Computed values

Formula  Space group  System  Functional  Remark  Result
TiTaNbMo3 intermetallic  Cmm2, no. 35  (010) surface, 4.5-Å-thick slab  r2SCAN+rVV10  -  DOS within ~0.2 eV of EF 0.995 states/eV per atom
TiSi (titanium silicide)  -  (100) film, roughly 11 angstroms thick  revPBE  doubtful  DOS within ~0.2 eV of EF 0.633 states/eV per atom
PtTe (platinum telluride)  -  (10-10) film, roughly 7 angstroms thick  PBEsol  doubtful  DOS within ~0.2 eV of EF 0.505 states/eV per atom
CoPt intermetallic  -  (001) film, ~9 Å thick ({10-10} of the parent hexagonal lattice), outermost Pt replaced by Si  PW91  -  DOS within ~0.2 eV of EF 1.091 states/eV per atom; degree of spin polarisation around EF -39.33 %; largest on-site spin moment 1.192 μ_B